Computed values

fluorinated wurtzite ZnO(10$\bar{1}$0) with 11.9 F/nm², ligand transfer F* + Zn(C2H5)2 → C2H5* + ZnF(C2H5), which hands C2H5 to a top Zn atom (originally bonded to 4 F and 1 O), A = 1.34 nm² per surface cell by r2SCAN+rVV10 (remark: not checked against measurements; the surface is metastable, as it has a lower form) => energy of the deepest minimum found relative to the separated reactants -1.55 eV